Calculated properties

Compound & Symmetry & System & Functional & Remark & Largest spin moment on one atom [μB] \\
\hline
BrCoTe & Pmmn & - & DFT-HSE06 & - & 0.861 \\
Mn$_2$O$_6$Ti & P$\bar{3}$1m & - & DFT (LDA) & not the ground state & 2.321 \\
RhPd12Ag3 & P4/mmm & neutral Pd vacancy (site 3 of 5), 32-atom cell & DFT-r2SCAN & - & 1.378 \\
Mn2CoO6 & P-31m & sheet, 2 layers & r2SCAN+D3(BJ) & - & 2.684 \\
CaLa$_2$O$_4$RhS$_2$ & P$\bar{1}$ & - & DFT-HSE06 & - & 0.659 \\
H2MnOCl2 & Pnma & (100) surface, 8.9 Å film & N12 & - & 4.435 \\
CrCsSe$_2$ & R3m & - & mBEEF & - & 3.277 \\
BaCoO$_8$V$_2$ & P$\bar{3}$ & - & DFT-r2SCAN & - & 3.275 \\
LiFeO3 & P1 & - & GAM & not the ground state & 2.497 \\
Ca2CuFeO3Se & P4/nmm & (100) surface, 7.6 Å film & HSE03 & - & 3.996 \\
Cu2Ge3O8 & C2/m & (110) surface, 9.7 Å film & DFT-HSE06 & not the ground state; doubtful: two programs disagree under PBEsol & 0.783 \\
AuF$_6$Fe & P$\bar{1}$ & - & r2SCAN+rVV10 & - & 4.164 \\
Cl$_{10}$K$_4$ORe$_2$ & Fmmm & - & DFT-r2SCAN & not the ground state; doubtful: differences from other cells or methods may come from unequal k-meshes, smearings or other settings & 0.480 \\
Cs$_2$NiRh$_2$S$_4$ & Fmmm & (110) facet, film thickness 7.6 Å & HSE03 & - & 0.573 \\
ClHMnO & Cmc2$_1$ & - & DFT (LDA) & - & 4.781 \\
AgAs$_5$Ba$_8$ & I$\bar{4}$ & germanium at the arsenic position (Ge$_{\mathrm{As}}$) (site 1 of 2), doped with 20% germanium & DFT-HSE06 & doubtful: differences from other cells or methods may come from unequal k-meshes, smearings or other settings & 0.291 \\